{"compound": "La2CdO4 (111) surface", "space_group": "Fd-3m", "method": "DFT (r2SCAN)", "ionization energy [eV]": 3.90}
{"compound": "TlTiSbO6", "space_group": "P312", "method": "r2SCAN+U+rVV10", "magnetization M [Bohr magnetons per atom]": 0.00}